DFT results

PET-MAD-S 1.6 (machine-learned potential) run on rhombohedral ordered Sr₀.₅Ca₁.₅Ag₃Ge [R3m] (remark: without LO-TO splitting) finished: highest-frequency Γ mode without LO–TO splitting = 188 cm⁻¹
r²SCAN run on cubic double perovskite strontium aluminum niobate, uniaxially strained by +1.6% along [110] (remark: without LO-TO splitting) finished: highest-frequency Γ mode without LO–TO splitting = 840 cm⁻¹
PET-MAD-S 1.6 (machine-learned potential) run on LaAuSn [P63mc] (remark: without LO-TO splitting) finished: highest-frequency Γ mode without LO–TO splitting = 147 cm⁻¹
MACE-MPA-0 (machine-learned potential) run on orthorhombic NiSbSc₂ [Amm2] (remark: without LO-TO splitting) finished: highest-frequency Γ mode without LO–TO splitting = 210 cm⁻¹
r²SCAN run on trigonal CdCl₆InTl [P312], constrained to the TlHgInCl₆ lattice (remark: without LO-TO splitting) finished: highest-frequency Γ mode without LO–TO splitting = 265 cm⁻¹
GGA-PBEsol run on trigonal GePb [P3m1], constrained to the SnGe lattice (remark: without LO-TO splitting) finished: highest-frequency Γ mode without LO–TO splitting = 262 cm⁻¹
PET-MAD-S 1.6 (machine-learned potential) run on Ga2AlP2As [P3m1] (remark: without LO-TO splitting) finished: highest-frequency Γ mode without LO–TO splitting = 432 cm⁻¹
r²SCAN run on tetragonal ordered CdS₀.₂₅Se₀.₅Te₀.₂₅ [P4̄m2] (remark: without LO-TO splitting) finished: highest-frequency Γ mode without LO–TO splitting = 249 cm⁻¹